Computed values

LDA run on Al3 Pt1 Si2 Y3(10-10) surface (P-62m, No. 189), 17.8-Å-thick slab finished: WF = 3.15 eV
HSE06 run on Al1 Rh2 Ta1, (110)-cut slab, ≈10 Å thick, Al → Ga substitution at the outermost Al sites finished: WF = 4.56 eV